SiOCH model surface of methylated a-SiO2 (2.8 Si-CH3/nm², 1.4 OH/nm²), reaction OH* + PhPO3H2 → C6H6O3P* + H2O (PhPO3H2 = phenylphosphonic acid), 1.45 nm² cell, gas at 10 Pa; transition-state theory on optB88-vdW//r2SCAN+rVV10 (remark: not checked against measurements; one patch of a glass that a learned potential made; the slab may have a lower form); Arrhenius activation energy of desorption of the gaseous product (250 °C): 0.39 eV; log10 of the rate constant of desorption of the gaseous product in s⁻¹ (250 °C): 11.4
bare TiN(100) surface, reaction MoO2Cl2 → MoO2Cl* + Cl* at a full inhibitor layer of benzaldehyde (bound by benzaldehyde → benzaldehyde*; 2.2 per nm²), 1.78 nm² cell, gas at 10 Pa; transition-state theory on r2SCAN+rVV10 (remark: not checked against measurements; from a constrained structure, not a true saddle; the inhibitors move aside, over an unknown barrier; with estimated vibrations); log10 of the reaction probability per collision (400 °C): 0.0
amorphous HfO2 with 6.7 OH/nm², tetrakis(dimethylamido)hafnium adsorbed on a full inhibitor layer of benzoic acid (bound by PhCOOH + OH* → C7H5O2* + H2O; 5.0 per nm²), 1.19 nm² cell, gas at 10 Pa; transition-state theory on HSE06-D3(BJ)//r2SCAN+rVV10 (remark: not checked against measurements; one patch of a glass that a learned potential made; with estimated vibrations); log10 of the equilibrium fractional coverage by the intact molecule, ignoring reactions (250 °C): -8.5
0.50 ML O/W(110) in the (2×1) phase (3-fold hollow sites), HfCl4 adsorbed on a full inhibitor layer of (dimethylamino)trimethylsilane (bound by SiMe3(NMe2) → SiC3H9* + C2H6N*; 1.2 per nm²), 1.70 nm² cell; transition-state theory on r2SCAN+rVV10 (remark: not checked against measurements; with estimated vibrations); Arrhenius activation energy of molecular desorption (250 °C): 1.66 eV; log10 of the prefactor of molecular desorption in s⁻¹ (250 °C): 17.2; log10 of the rate constant of molecular desorption in s⁻¹ (150 °C): -2.5; log10 of the rate constant of molecular desorption in s⁻¹ (250 °C): 1.3; log10 of the rate constant of molecular desorption in s⁻¹ (350 °C): 3.8
bare Ru(0001) slab, triethylaluminium adsorbed on a full inhibitor layer of butanethiol (bound by BuSH → C4H9S* + ½ H2; 5.7 per nm²), 1.57 nm² cell, gas at 10 Pa; transition-state theory on optB88-vdW//r2SCAN+rVV10 (remark: not checked against measurements; with estimated vibrations); log10 of the equilibrium fractional coverage by the intact molecule, ignoring reactions (250 °C): -7.5
bare Cu(100) slab, reaction Ru(tmm)(CO)3 → C7H5O3Ru* + H* (by C-H scission; Ru(tmm)(CO)3 = tricarbonyl(trimethylenemethane)ruthenium), 1.01 nm² cell; r2SCAN+rVV10 (remark: not checked against measurements); reaction energy (from the separated reactants to the adsorbed products): -0.92 eV